First-principles data

| formula | symmetry | case | method | remark | result | lab value |
|---|---|---|---|---|---|---|
| Pt3Fe2 | R-3m | spin polarisation off | LDA | doubtful | DOS near E_F (about ±0.4 eV) 1.470 states/eV per atom; energy relative to the ferromagnetically initialized state -0.01 meV per Fe atom | - |
| gamma-Fe2SiO4 | Fd-3m | on the lattice of Co2SiO4 | LDA | - | DOS near E_F (about ±0.4 eV) 0.421 states/eV per atom; near-E_F spin polarization -95.17 %; highest spin magnetic moment among all atomic sites 3.534 μ_B | unstrained Fe2SiO4 (fayalite, Pnma): ordered moment = 4 μB (for Fe, 10 K, M2 site, neutron diffraction) |